- Y6In2NO [Fm-3m], neutral Y vacancy, 40-atom cell: SOGGA average DOS within approximately ±0.4 eV of the Fermi level 0.489 states/eV per atom
- Co3Al [P-6m2, hexagonal], (11-20) facet, 3.8 Å thick film: EAM (force field) E_surf 1.93 J/m2
- ordered CdSnAs0.5P1.5 [Fmm2, orthorhombic]: SevenNet-0 (machine-learned potential) volume per atom 26.9 Å³/atom
- gallium antimonide (GaSb): B3PW91 calculated largest spacing between adjacent energy levels near the Fermi level 0.966 eV, calculated highest occupied to lowest unoccupied eigenvalue gap 0.966 eV; vs observed: band gap = 0.68 eV (zinc-blende, direct)
- SrMg2PtIn [I4mm, tetragonal], Hg replacing In (Hg_In), 1-in-5 replacement: GGA-PBEsol average DOS within approximately ±0.4 eV of the Fermi level 0.513 states/eV per atom
- MgRh2Al [Fm-3m, cubic], neutral C interstitial defect (C_i), 32-atom host supercell: r²SCAN average DOS within approximately ±0.4 eV of the Fermi level 0.263 states/eV per atom
- LaGa2 [P6/mmm]: GGA-PBEsol average DOS within approximately ±0.4 eV of the Fermi level 0.633 states/eV per atom, G_VRH 56.62 GPa, E_Hill 135.4 GPa, c11 166.0 GPa, c12 41.42 GPa, c13 40.36 GPa
- K4Pd2H6BrCl [Imm2, orthorhombic]: HSE03 (remark: doubtful) hole effective mass (harmonic mean over directions) 1.164 mₑ
- Ga6Te5Se [Cm, monoclinic], two-dimensional crystal, layer count 1: r2SCAN+D4 (remark: doubtful) ionization energy 5.25 eV
- ZrNi5Al4 [P4/mmm], (110) surface, 8.2 Å film: HISS calculated Eg 0.00 eV
- Pb4SnSSe4 [I4/m, tetragonal], (110) facet, 13.5 Å thick film: HSE calculated direct gap Eg,dir 1.303 eV
- Y4CoPd [C2/c, monoclinic], (110) facet, 12.7 Å thick film: mBEEF average DOS within approximately ±0.2 eV of the Fermi level 1.149 states/eV per atom
- LaZnF5 [C2/c, monoclinic], neutral Cu interstitial defect (Cu_i), 28-atom host supercell: N12-SX calculated highest occupied to lowest unoccupied eigenvalue gap 1.884 eV, total spin magnetic moment of the cell 1 μB, maximum atom-resolved spin moment 0.334 μB
- ordered Cd0.625Hg0.375S0.5Se0.5 [R3m, rhombohedral], P replacing Se (P_Se) (site 2 of 4), 1-in-12 replacement: r2SCAN+SOC (remark: doubtful: it includes the strain energy of another functional's geometry) substitution energy E_sub 1.40 eV
- chalcopyrite copper gallium disulfide [I-42d, tetragonal]: r²SCAN onset energy of strong light absorption (abs. coeff. 10/μm) 2.462 eV, reflectance at 589 nm 26.15 %, refractive index at a wavelength of 589 nm 3.078, imaginary part of the refractive index at 589 nm 0.206, refractive index at a wavelength of 193 nm 2.457, imaginary part of the refractive index at 193 nm 1.794; vs observed: refractive index = 2.67 (chalcopyrite)
- ZrNbCAs [P-3m1, trigonal], neutral As on the C site (As_C) (next to 6 Zr), 32-atom host supercell: r²SCAN average DOS within approximately ±0.4 eV of the Fermi level 0.249 states/eV per atom
- Y4O [Pm-3m], neutral Y vacancy (12-fold site), 35-atom cell, Y-rich: r²SCAN formation energy E_f 1.17 eV
- La3Cu3Bi4 [I-43d], As substituting for Bi, 1 in 16: DD-r2SCANH+SOC calculated largest spacing between adjacent energy levels near the Fermi level 0.428 eV, calculated highest occupied to lowest unoccupied eigenvalue gap 0.428 eV
- CrRh5 [P-62m, hexagonal], (10-10) facet, 4.0 Å thick film: r2SCAN+rVV10 net magnetic moment μ 0.28 μB per atom
- Tl5F3Br2 [C2/m, monoclinic]: HSE (remark: doubtful: it includes the strain energy of another functional's geometry) formation enthalpy -1.40 eV atom⁻¹
- yttrium disilicide (YSi2) [P6/mmm, hexagonal], (10-11) facet, 10.4 Å thick film: GGA-PBEsol E_vac − EF 4.05 eV; vs observed: YSi2 (phase not stated): work function = 3.2 eV (thermionic emission)
- BaMnCO3F2 [P63/m, hexagonal], neutral Mn vacancy (V_Mn), 48-atom supercell, referenced to the pure elements: HSE (remark: doubtful: it includes the strain energy of another functional's geometry) formation energy E_f 4.67 eV
- Pd8AuZn2 [C2/m, monoclinic], (001) facet, 5.9 Å thick film: r²SCAN E_surf 1.68 J/m2
- Fe3Ni [R-3m], neutral Ni vacancy, 32-atom cell, Ni-rich: MACE-MPA-0 (machine-learned potential) formation energy E_f 1.78 eV
- anti-Th3P4-type Yb4As3, neutral As vacancy (V_As), 28-atom host supercell: r²SCAN average DOS within approximately ±0.4 eV of the Fermi level 0.350 states/eV per atom
- RbKSc2As2O [I4mm, tetragonal], (100) facet, 4.3 Å thick film: HSE electron affinity χ 1.33 eV
- Hf2CN [P4/nmm, tetragonal], (100) facet, 8.0 Å thick film: r2SCAN+SOC average DOS within approximately ±0.2 eV of the Fermi level 0.372 states/eV per atom
- Ta3VN4 [P-6m2, hexagonal], (11-20) facet, 7.2 Å thick film: r2SCAN+D3(BJ) (remark: doubtful: it includes the strain energy of another functional's geometry) E_surf 3.62 J/m2
- ZnAu11Ga9Sb9 [P31m, trigonal]: HSE average DOS within approximately ±0.4 eV of the Fermi level 0.308 states/eV per atom
- Ni2VPO7 [Cm, monoclinic], neutral O vacancy (Vac_O) (site 3 of 5), 33-atom supercell, referenced to the pure elements: DFT-LDA (remark: doubtful: it includes the strain energy of another functional's geometry) formation energy E_f 4.71 eV
- uranium nitride chloride (UNCl) [P4/nmm, tetragonal], (100) facet, 3.8 Å thick film: HSE ionization energy 5.35 eV
- ordered Mg0.25Cd0.25Hg0.5S [I-42m, tetragonal]: PET-OMAD-S (machine-learned potential) G_VRH 16.51 GPa, E_Hill 45.26 GPa, c11 71.30 GPa, c12 52.67 GPa, c13 52.13 GPa, c33 68.07 GPa